Simulation summary

Formula  Symmetry  Case  Theory  Remark  Result  experiment
Ge4Si5C5  Cm, #8  uniaxial strain ∥ [100]: -3.6%  PET-OMat-S (machine-learned potential)  -  volume 13.7 Å³ per atom  -
ordered In0.5Ga0.5Sb  P3m1, #156  -  r2SCAN0  doubtful: the run may have ended in a false, metastable or unconverged electronic or spin state  calculated band gap 0.34 eV  In0.5Ga0.5Sb (alloy, F-43m): band gap 0.34 eV
Hf3ZrS4Se4  P3m1  +0.8% biaxial strain in the (0001) plane  HSE06@PBE  -  calculated smallest direct gap 1.541 eV  -
ordered Hf0.125Zr0.875N  I4/mmm, #139  -  PET-OMat-S (machine-learned potential)  -  bulk modulus 240 GPa  -
Li2PbSnS5  P3m1  -  DFT-LDA  -  density of states within about 0.2 eV of the Fermi level 0.240 states/eV per atom  -
Cu2S  Pn-3m  +3% biaxial strain in the (001) plane  MACE-MPA-0 (machine-learned potential)  -  energy relative to the unstrained cell 1.561 meV/atom; mean in-plane stress, positive in tension 0.495 GPa  -
Sc2CaSi2O8  P-3c1, #165  (0001) plane strained biaxially by -1.6%  PET-OMat-S (machine-learned potential)  -  volume 14.7 Å³ per atom  -
Zn5CdS6  P3m1, #156  1.5 GPa  GLLB-SC  -  hole mass (harmonic mean over directions) 0.656 m_e  -
Al2Ga4P5As  Cm, #8  -  r2SCAN meta-GGA  -  hole mass (harmonic mean over directions) 0.323 m_e  -
Li2TaVO6  P4/m  -  MS2  -  calculated band gap 1.08 eV  -
PdFeMg  Imma, #74  -  PET-OMat-S (machine-learned potential)  -  shear modulus (Hill average) 44.29 GPa; Young's modulus (Hill average) 116.0 GPa; Poisson's ratio (Hill average) 0.310; longitudinal speed of sound in a polycrystal 4.976 km/s; transverse speed of sound in a polycrystal 2.612 km/s; elastic Debye temperature 345.8 K  -
Cd2SSe  -  sheet  GGA-PBEsol  doubtful  ionization potential 4.95 eV  -
Pd2CoFe2  I4mm, #107  -  EAM (force field)  -  shear modulus (Hill average) 47.55 GPa; Young's modulus (Hill average) 131.1 GPa; elastic constant C11 219.8 GPa; elastic constant C12 156.2 GPa; elastic constant C13 172.3 GPa; elastic constant C33 184.1 GPa  -
Cr4ZnCoO8  F-43m, #216  -  LDA+U  -  largest spin moment on one atom 2.934 μB  -
AlNb6SiC4  P-6m2, #187  under +1.5% shear between [11-20] and [1-100]  GGA-PBEsol  -  density of states within about 0.4 eV of the Fermi level 0.371 states/eV per atom; energy relative to the unstrained cell 1.217 meV/atom; shear stress 1.925 GPa  -
delta′-Al3Li  -  -  GGA-PBEsol  -  volume 16.0 Å³ per atom  -
LaB6  Pm-3m, #221  -  SCAN  -  density of states within about 0.2 eV of the Fermi level 0.128 states/eV per atom  -
Ti3PbSr2O9  P4/mmm, #123  8 GPa  r2SCAN meta-GGA  -  volume 11.6 Å³ per atom  -
Mn3Co9O16  P-4m2  -  PBE+U  -  lattice constant a 5.820 Å; lattice constant c 8.233 Å  -
W4SeTe7  P3m1  -3% uniaxial strain along [1-100]  HSE06@PBE  -  calculated smallest direct gap 1.193 eV  -
In2EuSiGe  I4mm, #107  -  SevenNet-0 (machine-learned potential)  without LO-TO splitting  top optical phonon 266 cm⁻¹  -
CuCo7Ta4  C2/m, #12  (100) plane strained biaxially by +0.5%  MACE-MPA-0 (machine-learned potential)  -  energy relative to the unstrained cell 0.707 meV/atom; mean in-plane stress, positive in tension 1.754 GPa  -
Sb2OS2  -  sheet, +2.4% uniaxial strain in its plane, at right angles to a shortest lattice vector  HSE06 hybrid DFT  -  calculated smallest direct gap 2.865 eV  -
LuScO3  P3m1, #156  (0001) plane strained biaxially by +1.2%  SevenNet-0 (machine-learned potential)  -  energy relative to the unstrained cell 2.850 meV/atom; mean in-plane stress, positive in tension 3.142 GPa  -